Calculations on orthorhombic Li2FeBr4 (Cmmm) with r2SCAN+U yield a rms displacement at 298 K (Li, a) of 0.200 Å, a rms displacement at 298 K (Li, b) of 0.184 Å, a rms displacement at 298 K (Li, c) of 0.192 Å, a rms displacement at 298 K (Fe, a) of 0.135 Å, a rms displacement at 298 K (Fe, b) of 0.126 Å and a rms displacement at 298 K (Fe, c) of 0.116 Å. Calculations on p-type transport in pyrochlore lanthanum dititanate (Fd-3m) with r2SCAN + SOC yield a Seebeck coefficient at 900 K (doping 1e+18 per cm³) of 810 μV/K, a Seebeck coefficient at 900 K (doping 1e+19 per cm³) of 612 μV/K, a Seebeck coefficient at 900 K (doping 1e+20 per cm³) of 414 μV/K and a Seebeck coefficient at 900 K (doping 1e+21 per cm³) of 218 μV/K. Calculations on electrons in Nd2O2(CN2) (P-3m1) with r2SCAN + SOC yield a Seebeck coefficient at 900 K (doping 1e+18 per cm³) of -745 μV/K, a Seebeck coefficient at 900 K (doping 1e+19 per cm³) of -546 μV/K, a Seebeck coefficient at 900 K (doping 1e+20 per cm³) of -349 μV/K and a Seebeck coefficient at 900 K (doping 1e+21 per cm³) of -156 μV/K. Calculations on p-type transport in monoclinic AlAsS3 (C2/m) with HSE06 + SOC yield a Seebeck coefficient at 600 K (doping 1e+18 per cm³) of 704 μV/K, a Seebeck coefficient at 600 K (doping 1e+19 per cm³) of 506 μV/K, a Seebeck coefficient at 600 K (doping 1e+20 per cm³) of 308 μV/K and a Seebeck coefficient at 600 K (doping 1e+21 per cm³) of 111 μV/K. Calculations on conduction electrons in tetragonal AgCu2SbS4 (I-42m) with HSE06 + SOC yield a Seebeck coefficient at 600 K (doping 1e+18 per cm³) of -357 μV/K, a Seebeck coefficient at 600 K (doping 1e+19 per cm³) of -181 μV/K and a Seebeck coefficient at 600 K (doping 1e+20 per cm³) of -103 μV/K. With r2SCAN+rVV10, we obtain for tetragonal RuBi4I2 (I4/m) (at a temperature of 600 K) a median free path (heat carriers) of 7.6 nm, a median speed (heat carriers) of 1.6 km/s and a median lifetime (heat carriers) of 6.0 ps. With r2SCAN + SOC, we obtain for p-type transport in trigonal Mg3Sb2 (magnesium antimonide) (P-3m1) (remark: The undoped crystal's own electrons and holes change the coefficient by 10 μV/K or more up to 10¹⁸ per cm³ at 600 K and up to 10¹⁹ at 900 K, and the second set's often at heavier doping and lower temperature too. Those values, of which some even have their sign reversed, hang on the gap, and on giving electrons and holes the same relaxation time. r2SCAN usually makes a gap too narrow. HSE06 gives these bands a gap of 0.48 eV) a highest power factor over relaxation time (300 K) of 3.7 ×10¹⁰ W/(m K² s), a highest power factor over relaxation time (600 K) of 10 ×10¹⁰ W/(m K² s) and a highest power factor over relaxation time (900 K) of 23 ×10¹⁰ W/(m K² s). With r2SCAN+U, we obtain for triclinic TiV3O8 (P1) (at a temperature of 300 K) a lattice thermal conductivity (a) of 8.9 W/(m K), a lattice thermal conductivity (b) of 7.2 W/(m K) and a lattice thermal conductivity (c) of 7.3 W/(m K). Calculations on trigonal BaGaPO (P3m1) (at a temperature of 600 K) with DFT (r2SCAN) yield a lattice thermal conductivity of 2.4 W/(m K), an isotopically pure lattice thermal conductivity of 2.4 W/(m K), a lattice thermal conductivity in 100 nm grains of 1.9 W/(m K), a lattice thermal diffusivity of 1.3 mm²/s, an isochoric heat capacity of 1.84 MJ/(m³ K) and a heat capacity weighted anharmonic linewidth percent of frequency of 5.0. Calculations on rhombohedral Cs2KVF6 (R-3m) with r2SCAN+U (remark: without LO-TO splitting) yield a highest zone-center phonon frequency of 522 cm⁻¹. Calculations on tetragonal SrMnGe (P4/nmm) (at a temperature of 600 K) with r2SCAN+rVV10 yield a median free path (heat carriers) of 11 nm, a median speed (heat carriers) of 2.2 km/s and a median lifetime (heat carriers) of 4.7 ps. With DFT (r2SCAN), we obtain for hexagonal WNiP2 (P63/mmc) a highest phonon frequency of 435 cm-1, a mean phonon frequency of 259 cm-1, a Debye temperature of the mean phonon frequency of 497 K, a widest phonon gap of 94 cm-1, a zero point energy of 48.2 meV/atom and an isochoric specific heat at 298 K of 0.283 J/(g K). With DFT (r2SCAN), we obtain for trigonal Ag2Sc2ZrS6 (P-31m) (at a temperature of 300 K) a median speed (heat carriers along the worst direction) of 2.2 km/s and a median lifetime (heat carriers along the worst direction) of 1.1 ps. Calculations on conduction electrons in tetragonal CaGaN (P4/nmm) with HSE06 + SOC yield a Seebeck coefficient at 300 K (doping 1e+18 per cm³) of -3 μV/K, a Seebeck coefficient at 300 K (doping 1e+19 per cm³) of -3 μV/K, a Seebeck coefficient at 300 K (doping 1e+20 per cm³) of -3 μV/K and a Seebeck coefficient at 300 K (doping 1e+21 per cm³) of -2 μV/K. With r2SCAN + SOC, we obtain for conduction electrons in monoclinic ZrAs2O7 (zirconium pyroarsenate) (C2/c) a highest power factor over relaxation time (300 K) of 12 ×10¹⁰ W/(m K² s), a highest power factor over relaxation time (600 K) of 27 ×10¹⁰ W/(m K² s) and a highest power factor over relaxation time (900 K) of 34 ×10¹⁰ W/(m K² s). With DFT (r2SCAN), we obtain for orthorhombic Nd2SiO4Se (Pbcm) a vibrational free energy (50 K) of 67 meV/atom, a vibrational free energy (100 K) of 65 meV/atom, a vibrational free energy (200 K) of 53 meV/atom, a vibrational free energy (298 K) of 34 meV/atom, a vibrational free energy (600 K) of -62 meV/atom and a vibrational free energy (1000 K) of -243 meV/atom.